DFT results

| Crystal | Symmetry | System | Theory | Static permittivity, as AMSET was given it | Polar phonon's effective energy [meV] |
|---|---|---|---|---|---|
| tetragonal CsKTe | P4/nmm, #129 | - | phonons at Γ and the response to a field (r2SCAN+rVV10) | 7.4 | 12 |
| rhombohedral ordered ZnSe0.25S0.75 | R3m, #160 | - | phonons at Γ and the response to a field (r2SCAN) | 8.8 | 39 |
| monoclinic SiTe2 | C2/c, #15 | temperature: 600, bands: hse06, carriers: electrons, doping: 19 | phonons at Γ and the response to a field (r2SCAN+rVV10) | 11.1 | 21 |
| tetragonal Mg2Zn3SeS4 | I-4m2, #119 | - | phonons at Γ and the response to a field (r2SCAN) | 7.8 | 42 |
| orthorhombic Ba3ThSe7 | Imm2, #44 | - | phonons at Γ and the response to a field (r2SCAN+rVV10) | 12.0 | 21 |
| monoclinic MgSiAsP | Cc, #9 | temperature: 600, bands: hse06, carriers: electrons, doping: 19 | phonons at Γ and the response to a field (r2SCAN) | 10.5 | 49 |
| tetragonal AgZn2InSe4 | I-42m, #121 | - | phonons at Γ and the response to a field (r2SCAN) | 10.4 | 27 |
| CuBe2GaTe4 | I-42m | - | phonons at Γ and the response to a field (r2SCAN+rVV10) | 10.2 | 35 |
| rhombohedral ZnInAsS | R3m, #160 | - | phonons at Γ and the response to a field (r2SCAN+rVV10) | 12.3 | 33 |
| guanajuatite (Bi2Se3) | - | - | phonons at Γ and the response to a field (r2SCAN+rVV10) | 67.3 | 18 |
| monoclinic Cu2SiS3 | - | - | phonons at Γ and the response to a field (r2SCAN) | 9.7 | 48 |
| monoclinic Cu2SiSe3 | Cc, #9 | - | phonons at Γ and the response to a field (r2SCAN+rVV10) | 12.1 | 34 |